Cd2AlIn3O8 (R-3m); PBEsol+D3 (remark: doubtful: it includes the strain energy of another functional's geometry); energy of formation: -1.80 eV/atom
As2MgNi4 (#136), neutral Ni antisite on the Mg site (NiMg), 28-atom cell; LDA; density of states within about 0.4 eV of the Fermi level: 0.621 states/eV per atom
Ti4AlSiC2 (P-6m2), neutral Ti vacancy (site 1 of 2), 32-atom cell; r2SCAN+rVV10; density of states within about 0.4 eV of the Fermi level: 0.404 states/eV per atom
Hf2Se10V2Zr (#12), nanosheet, 1 layer; BEEF-vdW (remark: doubtful: it includes the strain energy of another functional's geometry); energy of formation: -0.96 eV/atom
spinel zinc gallate (#227), Sc incorporated on the Ga sublattice (ScGa), 1 in 8; LDA; computed widest gap near the Fermi level: 2.576 eV; computed gap between filled and empty levels: 2.576 eV
GaIr2Zn (#123), neutral O interstitial (O_i), 32-atom cell, from the pure elements; GAM (remark: doubtful: it includes the strain energy of another functional's geometry); defect formation energy: 3.56 eV
palmierite-type barium orthovanadate, Cr incorporated on the vanadium sublattice (Cr_V), 1 in 4; HSE06; net spin moment of the cell: 1 μB; largest spin moment on one atom: 1.055 μB
AlCaCu2 (#166), neutral Cu interstitial (Cu_i), 32-atom cell; HSE06; density of states within about 0.4 eV of the Fermi level: 0.347 states/eV per atom
FH5Rb2Si (#107), neutral vacant H site (VH) (site 1 of 2), 36-atom cell; SOGGA; net spin moment of the cell: 1 μB; largest spin moment on one atom: 0.124 μB
Cl6MgRbRh (#149); HSE06; energy of formation: -1.55 eV/atom
diyttrium carbide electride, (10-11) face, 9.1 Å film; r²SCAN; surface energy: 1.26 J/m2
SbSe8V4 (#216); PET-OMat-S (machine-learned potential); lowest optical phonon at the zone centre (negative if imaginary): 29.42 cm⁻¹
SiS2 (P21/c), Cd substituting for Si, 1 in 12; DD-r2SCANH; computed widest gap near the Fermi level: 3.705 eV; computed gap between filled and empty levels: 3.705 eV
In3Te (#123), (110) face, 13.9 Å film; r²SCAN; density of states within about 0.2 eV of the Fermi level: 0.341 states/eV per atom
N3Sc2Y (#63); GGA-PBEsol; hole mass (harmonic mean over directions): 0.343 m_e; shear modulus (Hill average): 61.51 GPa; Young's modulus (Hill average): 163.3 GPa; Poisson's ratio (Hill average): 0.327; longitudinal speed of sound in a polycrystal: 7.497 km/s
PtPd6Au (P4/mmm), Ni substituting for Pt, 1 in 4; r2SCAN+rVV10; density of states within about 0.4 eV of the Fermi level: 1.200 states/eV per atom; spin polarisation near the Fermi level: -32.62 %; net spin moment of the cell: 10.76 μB; largest spin moment on one atom: 1.221 μB
Ru2PdNiSiGe3 (Cm); r²SCAN; energy of formation: -0.35 eV/atom
Al6CuNi4Rh (#38); r²SCAN; density of states within about 0.4 eV of the Fermi level: 0.376 states/eV per atom
N2ScZr (#166), (11-20) face, 11.2 Å film; r²SCAN (remark: doubtful); density of states within about 0.2 eV of the Fermi level: 0.318 states/eV per atom
C2CsPtRb (#156), (11-20) face, 11.0 Å film; HSE12; ionization energy: 2.47 eV
ordered Mg0.5Cd0.5Te (#8); SOGGA; volume: 33.5 Å³/atom
AlGaGe2S6 (#149); LDA (remark: doubtful: it includes the strain energy of another functional's geometry); energy of mixing from AlGeS3 and GaGeS3 in the P-31m structure: 0.292 meV/atom
KNa2NiO2 (I4/mmm), neutral K vacancy, 30-atom cell, from the pure elements; r2SCAN+rVV10 (remark: doubtful: the cells may be in different spin or electronic states, so their differences needn't come from the stated change); defect formation energy: 0.10 eV
At2FLa (#160), nanosheet, 4 layers; HSE06+D3 (remark: doubtful: the result may have an error that comes from the set-up or the analysis); electron affinity: 3.21 eV
Au7Cd3 (#12); PET-MAD-S 1.6 (machine-learned potential); bulk modulus: 105 GPa
Cu3Ni, slab cut parallel to the (001) plane, about 13 Å thick ({10-10} on the underlying hexagonal axes), with Fe for the outermost Cu; HSEsol; work function: 4.34 eV
ordered Ga0.25Al0.75As (#8), neutral vacant As site (VAs) (site 3 of 8), 32-atom cell, from the pure elements; GGA-PBEsol; defect formation energy: 3.60 eV
InSb2Te4 (R-3m); r2SCAN+D3(BJ); density of states within about 0.2 eV of the Fermi level: 0.421 states/eV per atom
2H-tantalum diselenide, Te incorporated on the Ta sublattice (TeTa), 1 in 8; PET-MAD-S 1.6 (machine-learned potential) (remark: doubtful: it includes the strain energy of another functional's geometry); substitution energy: 4.12 eV
BC2LaY (#107); r2SCAN+SOC; density of states within about 0.2 eV of the Fermi level: 0.287 states/eV per atom
SnGeTe2 (Cm), (010) surface, 10.7 Å film; HISS; computed smallest direct gap: 0.933 eV
ScIr6Si4 (P-6m2), neutral Ir vacancy (11-fold site), 33-atom cell; OFR2; density of states within about 0.4 eV of the Fermi level: 0.350 states/eV per atom